## monoclinic Al$_{5}$P$_{4}$As (space group Cm, no. 8)
SCAN results
remark: doubtful: it includes the strain energy of another functional's geometry
heat of formation: -0.73 eV per atom

## BaSi2 (space group P6/mmm)
PBE+D3 results
heat of formation: -0.32 eV per atom
measured: BaSi2 (Pnma): formation enthalpy -36.6 kcal/mol (298 K)

## cubic CuMn$_{4}$AlSe$_{8}$ (space group F$\bar{4}$3m, no. 216)
PET-OMat-S (machine-learned potential) results
heat of formation: -0.50 eV per atom

## InWO3 (space group Pm-3m), started as R-3c
LAK results
remark: doubtful: it includes the strain energy of another functional's geometry
heat of formation: -1.71 eV per atom